Calculated properties

Crystal & System & Functional & Remark & Result \\
\hline
H2O on Al/Rh-terminated RhAl(110) in the presence of preadsorbed oxygen (8.9 × 10¹⁴ atoms/cm²) & in-plane cell area 1.01 nm² & rev-vdW-DF2 & the surface itself rearranges; may include a further rebuilding of the surface & shortest O-Al distance (adsorbate O, surface Al) 1.96 angstrom; length of the O–H bond in the adsorbed state 0.99 angstrom \\
Ni(dmap)2 adsorbed on Al/Ni-terminated NiAl(110) precovered with 1.2 dmap per nm² & 1.64 nm² cell, dmap: 1-dimethylamino-2-propoxide & rev-vdW-DF2 & the layer has a lower arrangement that the search missed; the search may have missed a lower arrangement of the layer & shortest O-Al distance (adsorbate O, surface Al) 1.86 angstrom; r_max(C–C), adsorbate-internal bonds 1.53 angstrom; largest Ni-O bond length inside the adsorbate 2.06 angstrom; length of the C–O bond in the adsorbed state 1.42 angstrom; largest Ni-N bond length inside the adsorbate 2.20 angstrom; largest C-N bond length inside the adsorbate 1.49 angstrom \\